BiInSe in Pnma by r2SCAN+rVV10 => volume per atom 30.7 Å^3/atom
Pt4Cu3Ge in Im-3m, cubic by r2SCAN meta-GGA => net spin moment 0.00 μ_B/atom
Zn13Sb10 in C2, monoclinic, temperature: 600, bands: hse06, carriers: holes, doping: 19 by r2SCAN's bands fitted to HSE06's (with spin-orbit coupling) => electronic band gap used (HSE06 hybrid functional, spin-orbit effects included) 0.56 eV
Ir2Si3Te3(0001) in R-3, rhombohedral by r2SCAN+rVV10 => surface energy per unit area 1.11 J/m2
Cu2GeTe2S in Imm2 by Eliashberg theory (on r2SCAN's linear response, with PBEsol's spin-orbit correction) => Sommerfeld constant from r2SCAN with any spin-orbit coupling correction included 3.33 mJ/(mol K²), anisotropic Eliashberg Tc (r2SCAN, with any spin-orbit correction) 0.4 K, electron-phonon coupling constant λ 0.26, Tc (isotropic Migdal–Eliashberg) 0.0 K, λ × mean-squared phonon energy from r2SCAN (SOC correction included, if any) 68 meV², r2SCAN logarithmically averaged phonon energy ħω_log, with the spin-orbit coupling correction if any 10.4 meV
Mg13Ni10O24 in P-1, temperature: 300 by Boltzmann equation in r2SCAN+U => mean phonon Γ/ω (r2SCAN+U, 300 K) 1.2 %, proportion of κ_lat due to intermode phonon tunnelling at 300 K (Boltzmann transport, r²SCAN+U) 5.71 %
LiGaN in P-3m1, trigonal by r2SCAN meta-GGA => rigidity modulus 91 GPa, Young's modulus 214 GPa
Li2In3Sn3 in P-3m1, trigonal by r2SCAN meta-GGA => density ρ 5.32 g/cc, ΔE vs. competing phases 17 meV atom⁻¹, atomization energy per atom 2.71 eV per atom, DOS(EF) 0.28 per eV per atom
Ga6As4O15 in P-1, triclinic by HSE06 hybrid DFT => calculated energy gap 4.90 eV
Ba6HfTe4S6(11-20) in P-3, trigonal by r2SCAN+rVV10 => vacuum work function 3.18 eV
HgSb2S4 in C2/m, monoclinic by r2SCAN+D4 => net spin moment 0.00 μ_B/atom
Sc3Al5O12 in Ia-3d, cubic by HSE06 hybrid DFT => formation energy -3.34 eV per atom
MgGe in P4/mmm, tetragonal by r2SCAN meta-GGA => principal plasma energy ratio ħω_p,mid/ħω_p,max 1, flat-surface absorptance averaged over the solar spectrum 17 %, visible light transmittance of a film 10 nm thick 57 %, localized surface plasmon resonance quality factor −ε1/ε2 at 633 nm 8.12, reflectivity R(λ = 633 nm) 69 %, polarization contrast in reflectance at 633 nm 84 points
Be9O6N2(10-12) in P63/mmc, hexagonal by DFT (PBEsol) => surface energy per unit area 1.82 J/m2
Mg8Ti3TaCO7N4 in P63mc, hexagonal by r2SCAN meta-GGA => net spin moment 0.00 μ_B/atom
Sc3MgAl7Ge in Pmmm, orthorhombic by r2SCAN meta-GGA => formation energy -0.45 eV per atom
SmRhS3 in Pnma, orthorhombic, carriers: electrons, per-atom: 0.1 by r2SCAN meta-GGA => Tc at 0.1 e/atom electron doping (r2SCAN) 6.2 K, superconducting critical temperature Tc at an electron doping of 0.1 per atom (anisotropic theory, r2SCAN) 6.7 K, r2SCAN electron-phonon coupling constant λ at a doping of 0.1 electrons per atom 0.67, α²F-weighted log-average phonon energy from r2SCAN with 0.1 excess electrons per atom 18.2 meV
K4Tl8La4SeS11 in Pm, monoclinic by DD-RSH-CAM with spin-orbit coupling => calculated energy gap 2.33 eV
Mn3FePd6 in Cm by r2SCAN meta-GGA => volume per atom 14.7 Å^3/atom
Be9Si3N10 in Pm, monoclinic, temperature: 300 by Boltzmann equation in r2SCAN+rVV10 => direction-averaged lattice thermal conductivity κL at 300 K from dispersion-corrected r2SCAN 19.0 W/(m·K), minimum principal component of κph(300 K) from the BTE at the r²SCAN level 14.75 W/(m·K), ratio of maximum to minimum directional lattice thermal conductivity at 300 K from the Boltzmann transport equation with the r2SCAN functional 1.70, mean phonon Γ/ω at 300 K (r2SCAN BTE) 1.30 %, relative coherence contribution to the lattice thermal conductivity at 300 K (BTE, r2SCAN) 4.33 %
ScMg3B8 in P6/mmm, hexagonal by r2SCAN meta-GGA => resistivity ρ at 300 K 9.3 micro-ohm cm
Ra6Pt2TlBi in P-6 by r2SCAN+rVV10 => volume per atom 40.8 Å^3/atom
In16O17(010) in Cm, monoclinic by r2SCAN meta-GGA => surface energy per unit area 1.55 J/m2
Ge5P6 in C2/m, monoclinic by HSE06 hybrid DFT => calculated direct band gap 1.63 eV, density ρ 3.21 g/cc, ΔE vs. competing phases 11 meV atom⁻¹